DFT results

A C interstitial in trinickel silicide (space group Pm-3m) was studied in r²SCAN, where its relaxation volume (216-site supercell) equals 10.0 Å³, its distance from the defect atom to the nearest Ni atom equals 1.80 Å and its Bader charge of the C defect atom equals -0.83 e.

the conversion of adsorbed cyclo[C(CH)CHCHCHCH] into adsorbed CHCHCHCHCCH on the Si-terminated (011) face of PtSi (axis order b < a < c) was studied in RPBE//rev-vdW-DF2, where its activation barrier from the adsorbed reactant equals 1.73 eV.